DFT results

Task: estimate the r2SCAN+SOC result for a (001) slab of ScPd4Au5 [P-1, triclinic] (6.1 Å film).
Answer: work function Φ 5.02 eV

Task: estimate the DFT-r2SCAN result for Gd_{La} in LaNi4Ge2 [I4/mcm, tetragonal] (1 in 4).
Answer: density of states within about 0.4 eV of the Fermi energy 0.660 states/eV per atom, spin polarization around the Fermi energy -1.03 %, net magnetic moment of the simulation cell (spin only) 7.422 Bohr magnetons and highest spin magnetic moment among all atomic sites 7.139 Bohr magnetons

Q: What does OFR2 give for a neutral Na interstitial in Cs2NaNbOF5 [I4mm] (30-atom cell) (remark: doubtful: the average over energy may be far from the value at the Fermi level itself, and can even change the other way)?
A: The density of states within about 0.4 eV of the Fermi energy is 0.269 states/eV per atom.

Q: What does DFT-r2SCAN give for a neutral Y vacancy in YIn3N4 [Pm-3m] (32-atom cell, from the pure elements)?
A: The E_form is 10.31 eV.

Q: What does DFT-r2SCAN give for a neutral Cu vacancy (next to 3 Al and 8 Cu) in Ru2Cu7Al3 [P3m1] (36-atom cell)?
A: The average outward displacement of the defect's nearest neighbors is -0.086 angstrom and the largest displacement of a host atom is 0.270 angstrom.

Q: What does DFT-PBEsol give for neutral Va_{Ni} (6-fold site) in W4Ni9 [R-3m, rhombohedral] (52-atom cell)?
A: The density of states within about 0.4 eV of the Fermi energy is 1.126 states/eV per atom.

Task: estimate the DFT-PBEsol result for neutral Va_{Te} (site 4 of 5) in Cd6SeTe5 [P1, triclinic] (24-atom cell, from the pure elements).
Answer: E_form 2.42 eV

Task: estimate the HSEsol+SOC result for a (10-10) slab of Sr2Cu3Al6 [P-62m, hexagonal] (13.4 Å film).
Answer: work function Φ 2.95 eV

Task: estimate the DFT-PBEsol result for the (110) surface of TaCoCuAl [P4mm] (4.0 Å film).
Answer: work function Φ 4.54 eV

Q: What does DFT-PBEsol give for Pt2Co4NiAl7 [Pm]?
A: The formation energy from the elements is -0.71 eV per atom.

Task: estimate the HSE06+D3(BJ) result for SbGaTe3 [P-1, triclinic].
Answer: calculated maximum gap around the Fermi energy 0.535 eV and calculated electronic gap between occupied and empty levels 0.535 eV

Q: What does r2SCAN+D3(BJ)-ATM give for a (100) slab of LaPdSi [I41md, tetragonal] (8.5 Å film)?
A: The specific surface energy is 1.49 J m-2.